* Ga2Se3 (P-3m1): HSE theoretical band-gap energy 0.1 eV [experiment: Ga2Se3 (phase not stated): band gap 1.9 eV]
* NiAs-type CrSb, (10-10) surface plane: r²SCAN electron work function 5.0 eV
* B2 PdCu (Pm-3m), neutral Pd vacancy, Pd-rich: r²SCAN defect formation enthalpy ΔHf 1.4 eV
* tetragonal W5Si3, (112) surface plane: r²SCAN electron work function 4.6 eV
* Bi3SbTe6 (P2_1/m), (10-2) surface plane: r2SCAN+rVV10 ionization energy 5.1 eV
* CuNd5Te4 (I4/m): r2SCAN+rVV10 shear elastic modulus 32 GPa, Young's modulus of elasticity 83 GPa
* Fe4Hf4Ge7 (I4/mmm), (110) surface plane: r²SCAN r2SCAN molecular adsorption energy of H2O -1.09 eV
* IrHf2 (Pnma), (210) surface plane: r²SCAN electron work function 4.2 eV